First-principles data

| compound | symmetry | theory | colour parameter L* | a* | color parameter b* | colour coordinate C* (CIELAB) |
|---|---|---|---|---|---|---|
| ZrPtAuIn | F-43m | r2SCAN | 75 | 0.00 | 4 | 4 |
| Dy7Ir2Te2 | Imm2 | r2SCAN | 69 | 4 | 5 | 7 |
| YCo2As2 | P4/nmm | r2SCAN | 74 | -2 | 7 | 8 |
| TiCuSiP | P4/nmm | r2SCAN | 76 | 0.00 | 1 | 1 |
| MgGaAl14 | Amm2 | r2SCAN | 98 | 0.00 | 0.00 | 0.00 |
| Fe4CoPtSi2 | P-4m2 | r2SCAN | 79 | 1 | 4 | 4 |
| NiRh2 | P4/nmm | r2SCAN | 91 | 1 | 2 | 2 |
| Zr6ZnGa5 | Immm | r2SCAN | 75 | 1 | 3 | 3 |
| FeNi2 | I41/amd | r2SCAN | 84 | -1 | 1 | 1 |
| CaPd3B | P21/m | r2SCAN | 76 | 0.00 | 0.00 | 0.00 |
| K2InTe2 | Cmc21 | r2SCAN+rVV10 | 54 | 2 | -4 | 5 |
| ZrPdCuAl | P63mc | r2SCAN | 74 | -2 | -4 | 5 |